Zr<sub>3</sub>C<sub>2</sub> [P6<sub>3</sub>/mmc] (lattice parameters set to Ta<sub>3</sub>C<sub>2</sub> values) was studied in GGA-PBE, where its density of states within about 0.2 eV of the Fermi energy equals 0.154 states/eV per atom.

Within GGA-PBEsol, ZnZrO<sub>2</sub>Se [P4/mmm] is found to have a density of states within about 0.2 eV of the Fermi energy of 0.276 states/eV per atom.

SrAl<sub>2</sub>Si<sub>2</sub> [P-3m1] was studied in GGA-PBEsol, where its density of states within about 0.2 eV of the Fermi energy equals 0.151 states/eV per atom, its Drude plasma energy ħω_p averaged over directions equals 2.099 eV, its ħω_p,c equals 1.409 eV, its mean ρ<sub>0</sub> × λ over crystal directions equals 57.59 10⁻¹⁶ Ω m², its (ρλ)_ab equals 47.51 10⁻¹⁶ Ω m² and its ρλ product along [001] equals 100.0 10⁻¹⁶ Ω m².

Ge<sub>2</sub>BiGaTe<sub>5</sub> [R3m] (at 3 GPa) was studied in LDA, where its density of states within about 0.2 eV of the Fermi energy equals 0.302 states/eV per atom.

Within GGA-PBEsol, a sheet of TaSe<sub>2</sub> is found to have a density of states within about 0.2 eV of the Fermi energy of 0.795 states/eV per atom.

Within LDA, NiAl5 [Amm2] is found to have a density of states within about 0.2 eV of the Fermi energy of 0.438 states/eV per atom.

TiNb<sub>2</sub>N<sub>3</sub> [Immm] was studied in r²SCAN, where its density of states within about 0.2 eV of the Fermi energy equals 0.417 states/eV per atom.

Within r²SCAN, YGa3B3 [R3m] is found to have a density of states within about 0.2 eV of the Fermi energy of 0.249 states/eV per atom.

layered LiNiO<sub>2</sub> ((0001) plane strained biaxially by +3.6%, remaining dimensions unchanged) was studied in GGA-PBEsol, where its density of states within about 0.2 eV of the Fermi energy equals 0.563 states/eV per atom, its mean carrier speed at the Fermi energy equals 1.551 10⁵ m/s, its spin polarisation near the Fermi level equals 99.73 %, its maximum local spin moment equals 0.737 μB, its E<sub>strain</sub> equals 23.36 meV atom⁻¹ and its direction-averaged in-plane stress σ<sub>ip</sub> (positive for tension) equals 12.30 GPa.

A sheet of WTiSe<sub>4</sub> was studied in optB88-vdW, where its density of states within about 0.2 eV of the Fermi energy equals 0.515 states/eV per atom.

Within GGA-PBE, GeCSi6 [R3] (-2% biaxial strain in the (0001) plane) is found to have a density of states within about 0.2 eV of the Fermi energy of 0.152 states/eV per atom, an E<sub>strain</sub> of 7.692 meV atom⁻¹ and a direction-averaged in-plane stress σ<sub>ip</sub> (positive for tension) of -3.716 GPa.

PtCoNi6 [P4/mmm] was studied in GGA-PBEsol, where its density of states within about 0.2 eV of the Fermi energy equals 1.434 states/eV per atom, its spin polarisation near the Fermi level equals -71.74 % and its maximum local spin moment equals 1.811 μB.

Within LDA (VWN), hcp Ti ((0001) plane strained biaxially by +2.4%, remaining dimensions unchanged) is found to have a density of states within about 0.2 eV of the Fermi energy of 1.139 states/eV per atom.

VPtTe<sub>4</sub> [P2/m] ([100] axis strained uniaxially by -0.8%) was studied in PBE+D3(BJ), where its density of states within about 0.2 eV of the Fermi energy equals 0.594 states/eV per atom, its spin polarisation near the Fermi level equals 46.63 %, its maximum local spin moment equals 1.546 μB, its E<sub>strain</sub> equals 0.291 meV atom⁻¹ and its σ (uniaxial, tension positive) equals -0.336 GPa.

ordered Ge<sub>0.125</sub>Si<sub>0.875</sub> [R3] (biaxially strained by -1.5% in the (0001) plane) was studied in GFN1-xTB (tight binding), where its density of states within about 0.2 eV of the Fermi energy equals 0.138 states/eV per atom, its E<sub>strain</sub> equals 4.226 meV atom⁻¹ and its direction-averaged in-plane stress σ<sub>ip</sub> (positive for tension) equals -2.144 GPa.

Within MS2, WCu [P4/nmm] is found to have a density of states within about 0.2 eV of the Fermi energy of 0.547 states/eV per atom and a mean carrier speed at the Fermi energy of 4.197 10⁵ m/s.